DFT results

## amorphous Ga-Zn-O with Ga:Zn = 2:1, O atom (bonded to 3 Ga at 1.81 to 2.16 Å), pristine, quenched model 8
r²SCAN with semicore states results
remark: such values missed their lab check; a learned potential made the glass
electric quadrupole coupling constant C_Q of the O-17 nucleus: 4.81 MHz

## low-density amorphous structure of InGaZnO4 at 5.53 grams per cubic centimetre, O atom (bonded to 4 In; 3.40 Å from the defect) at interstitial H (charge +1; as a hydroxyl; nearest metals In at 2.5 Å, In at 2.6 Å, Ga at 2.9 Å, In at 3.2 Å and In at 3.5 Å)
HSE06 on r²SCAN geometries results
remark: such values missed their lab check; a learned potential made the glass
electric quadrupole coupling constant C_Q of the O-17 nucleus: 3.62 MHz

## Ga2O3 (amorphous), O atom (bonded to 3 Ga at 1.86 to 1.90 Å), pristine, quenched model 5
LAK on r²SCAN geometries results
remark: such values missed their lab check; a learned potential made the glass
electric quadrupole coupling constant C_Q of the O-17 nucleus: 6.45 MHz

## amorphous In-Ga-O with In:Ga = 1:1, O atom (bonded to 2 In and 1 Ga; 3.40 Å from the defect) at interstitial H (charge +1; as a hydroxyl; nearest metals In at 2.7 Å, In at 2.7 Å, In at 2.8 Å, Ga at 3.0 Å and Ga at 3.4 Å)
r2SCAN results
remark: such values missed their lab check; a learned potential made the glass
electric quadrupole coupling constant C_Q of the O-17 nucleus: 5.63 MHz
asymmetry parameter of the nuclear quadrupole interaction: 0.68

## amorphous In-Zn-O with In:Zn = 2:1, O atom (bonded to 3 In and 1 Zn at 2.04 to 2.28 Å) (the higher in coupling of 2 such), pristine, quenched model 7
LAK on r²SCAN geometries results
remark: such values missed their lab check; a learned potential made the glass
electric quadrupole coupling constant C_Q of the O-17 nucleus: 2.45 MHz

## amorphous phase of In-Ga-Zn-O with 1:1:4 cation stoichiometry, O atom (bonded to 1 Ga and 3 Zn; 2.79 Å from the defect) at an O vacancy with one H 2.9 Å away (charge -1; as H on metal; the missing O was bonded to 4 Zn; the metals nearest to the vacant site are Zn at 1.1 Å, Zn at 1.6 Å, Zn at 2.2 Å, Zn at 3.2 Å and Zn at 3.3 Å)
r2SCAN results
remark: such values missed their lab check; a learned potential made the glass; metals trap two of the electrons, and in HSE06 such forms are almost never as stable as charge +1; includes a lasting rearrangement of the glass
electric quadrupole coupling constant C_Q of the O-17 nucleus: -0.92 MHz
asymmetry parameter of the nuclear quadrupole interaction: 0.74

## amorphous In-Ga-Zn oxide (In:Ga:Zn = 1:1:2), O atom (bonded to 1 In and 2 Ga; 2.63 Å from the defect) at interstitial H (charge -1; as H on metal; nearest metals Zn at 1.6 Å, In at 1.9 Å, Ga at 2.5 Å, Ga at 3.0 Å and Ga at 3.4 Å)
r2SCAN results
remark: such values missed their lab check; a learned potential made the glass; usually not the lowest form at this charge; includes a lasting rearrangement of the glass
electric quadrupole coupling constant C_Q of the O-17 nucleus: 6.12 MHz
asymmetry parameter of the nuclear quadrupole interaction: 0.12

## amorphous Ga-Zn-O with Ga:Zn = 5:1, O atom (bonded to 3 Ga at 1.84 to 1.99 Å) (the higher in coupling of 2 such), pristine, quenched model 5
LAK on r²SCAN geometries results
remark: such values missed their lab check; a learned potential made the glass; the sign means little, as η is near 1
electric quadrupole coupling constant C_Q of the O-17 nucleus: 3.94 MHz

## amorphous In-Zn-O with In:Zn = 1:2, O atom (bonded to 2 In and 2 Zn; 3.26 Å from the defect) at an O vacancy holding one H (charge -1; as H on metal; the missing O was bonded to 2 In and 2 Zn; nearest metals In at 1.9 Å, Zn at 2.1 Å, Zn at 2.1 Å, In at 2.2 Å and Zn at 3.5 Å)
r2SCAN results
remark: such values missed their lab check; a learned potential made the glass; it may ionize in a larger cell; metals trap two of the electrons, and in HSE06 such forms are almost never as stable as charge +1
electric quadrupole coupling constant C_Q of the O-17 nucleus: 2.20 MHz
asymmetry parameter of the nuclear quadrupole interaction: 0.58

## amorphous phase of In-Ga-Zn-O with 1:4:1 cation stoichiometry, O atom (bonded to 1 In and 2 Ga; 3.21 Å from the defect) at interstitial H (charge -1; as a hydroxyl; nearest metals Ga at 2.4 Å, Zn at 2.5 Å, Ga at 2.8 Å, In at 2.8 Å and Zn at 3.0 Å)
r2SCAN results
remark: such values missed their lab check; a learned potential made the glass; metals trap two of the electrons, and in HSE06 such forms are almost never as stable as charge +1
electric quadrupole coupling constant C_Q of the O-17 nucleus: 5.16 MHz
asymmetry parameter of the nuclear quadrupole interaction: 0.48

## amorphous In-Zn-O with In:Zn = 5:1, O atom (bonded to 3 In; 3.75 Å from the defect) at interstitial H (charge -1; as H on metal; nearest metals In at 1.8 Å, In at 2.1 Å, In at 2.8 Å, In at 3.1 Å and In at 3.2 Å)
r2SCAN results
remark: such values missed their lab check; a learned potential made the glass; usually not the lowest form at this charge
electric quadrupole coupling constant C_Q of the O-17 nucleus: 4.84 MHz
asymmetry parameter of the nuclear quadrupole interaction: 0.35

## amorphous In-Zn-O with In:Zn = 1:1, O atom (bonded to 2 In and 2 Zn at 1.96 to 2.28 Å), pristine, quenched model 7
r²SCAN with semicore states results
remark: such values missed their lab check; a learned potential made the glass
electric quadrupole coupling constant C_Q of the O-17 nucleus: 1.63 MHz

## amorphous In-Zn oxide (In:Zn = 1:3), O atom (bonded to 4 Zn; 3.40 Å from the defect) at interstitial H (charge -1; as a hydroxyl; nearest metals In at 2.5 Å, Zn at 2.5 Å, Zn at 2.6 Å, Zn at 2.6 Å and Zn at 2.7 Å)
HSE06 on r²SCAN geometries results
remark: such values missed their lab check; a learned potential made the glass; it may ionize in a larger cell; metals trap two of the electrons, and in HSE06 such forms are almost never as stable as charge +1; includes a lasting rearrangement of the glass
electric quadrupole coupling constant C_Q of the O-17 nucleus: 1.60 MHz

## amorphous Ga-Zn-O with Ga:Zn = 1:1, O atom (bonded to 1 Ga and 2 Zn; 3.47 Å from the defect) at interstitial H (charge -1; as a hydroxyl; nearest metals Ga at 2.5 Å, Ga at 2.6 Å, Zn at 2.6 Å, Zn at 2.9 Å and Zn at 3.4 Å)
r2SCAN results
remark: such values missed their lab check; a learned potential made the glass; metals trap two of the electrons; includes a lasting rearrangement of the glass
electric quadrupole coupling constant C_Q of the O-17 nucleus: 4.06 MHz
asymmetry parameter of the nuclear quadrupole interaction: 0.85

## amorphous phase of In-Ga-Zn-O with 1:3:2 cation stoichiometry, O atom (bonded to 3 Ga; 3.68 Å from the defect) at an O vacancy with one H 3.9 Å away (charge -1; as H on metal; the missing O was bonded to 2 Ga and 1 Zn; the metals nearest to the vacant site are Zn at 1.2 Å, Ga at 1.8 Å, Ga at 2.2 Å, Zn at 3.1 Å and Zn at 3.6 Å)
r2SCAN results
remark: such values missed their lab check; a learned potential made the glass; metals trap two of the electrons, and in HSE06 such forms are almost never as stable as charge +1; includes a lasting rearrangement of the glass
electric quadrupole coupling constant C_Q of the O-17 nucleus: 5.24 MHz
asymmetry parameter of the nuclear quadrupole interaction: 0.27

## amorphous In-Ga-O with In:Ga = 1:5, O atom (bonded to 2 In and 2 Ga; 3.99 Å from the defect) at an O vacancy (charge 0; the missing O was bonded to 3 Ga; nearest metals Ga at 1.9 Å, Ga at 2.2 Å, Ga at 2.4 Å, Ga at 2.6 Å and Ga at 3.9 Å)
HSE06 on r²SCAN geometries results
remark: such values missed their lab check; a learned potential made the glass
electric quadrupole coupling constant C_Q of the O-17 nucleus: 1.98 MHz

## amorphous In-Ga-O with In:Ga = 2:1, O atom (bonded to 2 In and 2 Ga at 1.89 to 2.56 Å), pristine, quenched model 7
LAK on r²SCAN geometries results
remark: such values missed their lab check; a learned potential made the glass
electric quadrupole coupling constant C_Q of the O-17 nucleus: -1.15 MHz

## amorphous In-Ga-O with In:Ga = 1:2, O atom (bonded to 3 Ga; 2.71 Å from the defect) at an O vacancy with two H 3.5 and 4.1 Å away (charge 0; as two H on metals; the missing O was bonded to 1 In and 2 Ga; the metals nearest to the vacant site are Ga at 2.0 Å, In at 2.0 Å, Ga at 2.3 Å, In at 3.0 Å and In at 3.5 Å)
r2SCAN results
remark: such values missed their lab check; a learned potential made the glass
electric quadrupole coupling constant C_Q of the O-17 nucleus: 4.87 MHz
asymmetry parameter of the nuclear quadrupole interaction: 0.38

## amorphous phase of In-Ga-Zn-O with 3:2:1 cation stoichiometry, O atom (of a hydroxyl; neighbours Ga at 1.96 Å (which has 5 O), In at 2.21 Å (5 O), In at 2.46 Å (6 O); H at 0.974 Å; 0.97 Å from the defect) at an O vacancy holding two H (charge +2; as one H on metal and a hydroxyl; the missing O was bonded to 2 In and 2 Ga; nearest metals Ga at 1.7 Å, In at 2.3 Å, In at 2.4 Å, Ga at 2.6 Å and In at 3.5 Å)
r2SCAN results
remark: such values missed their lab check; a learned potential made the glass; the sign means little, as η is near 1
electric quadrupole coupling constant C_Q of the O-17 nucleus: -5.93 MHz
asymmetry parameter of the nuclear quadrupole interaction: 0.88

## amorphous In-Ga-Zn oxide (In:Ga:Zn = 2:1:2), O atom (bonded to 3 In and 1 Ga at 2.10 to 2.37 Å), defect-free, quenched sample 7
r²SCAN with semicore states results
remark: such values missed their lab check; a learned potential made the glass
electric quadrupole coupling constant C_Q of the O-17 nucleus: -1.73 MHz

## amorphous In-Ga-O with In:Ga = 3:1, O atom (bonded to 4 In; 3.90 Å from the defect) at interstitial H (charge -1; as a hydroxyl; nearest metals In at 2.5 Å, In at 2.5 Å, In at 2.6 Å, In at 2.8 Å and In at 3.2 Å)
r2SCAN results
remark: such values missed their lab check; a learned potential made the glass; metals trap two of the electrons, and in HSE06 such forms are almost never as stable as charge +1; includes a lasting rearrangement of the glass
electric quadrupole coupling constant C_Q of the O-17 nucleus: 2.06 MHz
asymmetry parameter of the nuclear quadrupole interaction: 0.73

## amorphous phase of In-Ga-Zn-O with 1:3:6 cation stoichiometry, O atom (bonded to 1 Ga and 2 Zn; 3.36 Å from the defect) at an O vacancy holding one H (charge -1; as H on metal; the missing O was bonded to 1 Ga and 3 Zn; nearest metals Zn at 1.9 Å, Zn at 2.0 Å, Ga at 2.1 Å, Zn at 2.7 Å and Ga at 2.8 Å)
HSE06 on r²SCAN geometries results
remark: such values missed their lab check; a learned potential made the glass; metals trap two of the electrons, and in HSE06 such forms are almost never as stable as charge +1
electric quadrupole coupling constant C_Q of the O-17 nucleus: 5.03 MHz

## amorphous phase of In-Ga-Zn-O with 3:1:1 cation stoichiometry, O atom (bonded to 3 In and 1 Zn; 3.60 Å from the defect) at interstitial H (charge -1; as H on metal; nearest metals In at 1.9 Å, In at 2.2 Å, Ga at 2.8 Å, Zn at 2.9 Å and In at 2.9 Å)
HSE06 on r²SCAN geometries results
remark: such values missed their lab check; a learned potential made the glass; usually not the lowest form at this charge; the sign means little, as η is near 1
electric quadrupole coupling constant C_Q of the O-17 nucleus: -2.61 MHz

## amorphous Ga-Zn oxide (Ga:Zn = 1:5), O atom (bonded to 1 Ga and 2 Zn; 3.34 Å from the defect) (the lower in coupling of 2 such) at interstitial H (charge +1; as a hydroxyl; nearest metals Zn at 2.4 Å, Ga at 2.5 Å, Zn at 2.6 Å, Zn at 2.6 Å and Zn at 2.8 Å)
HSE06 on r²SCAN geometries results
remark: such values missed their lab check; a learned potential made the glass; includes a lasting rearrangement of the glass
electric quadrupole coupling constant C_Q of the O-17 nucleus: 4.94 MHz